{"formula": "Ta2Cu3K3S8", "sg": "C2/c", "xc": "r²SCAN+rVV10 shifted to the HSE06 gap", "optical absorption edge at 1 μm⁻¹ (direct transitions only) [eV]": 3.43, "theoretical absorption onset relative to the band gap [eV]": 0.23, "optical absorption edge at 10 μm⁻¹ (direct transitions only) [eV]": 3.59, "absorption coefficient at 589 nm from direct transitions [per μm]": 0.00, "ideal solar cell efficiency η (thickness L = 0.5 μm, direct absorption) [%]": 1.5}
{"formula": "Ni2Fe3N", "sg": "P4132", "xc": "r²SCAN", "total magnetic moment per atom [μ_B/atom]": 1.57}
{"formula": "Li5AtCl4", "sg": "P3m1", "xc": "r²SCAN shifted to the HSE06 gap with spin–orbit coupling", "ordinary index no at 589 nm (E ⊥ c)": 1.74, "nc(589 nm)": 1.75}
{"formula": "In2HfMg", "sg": "P4/mmm", "xc": "r²SCAN", "volume [Å3/atom]": 21.1}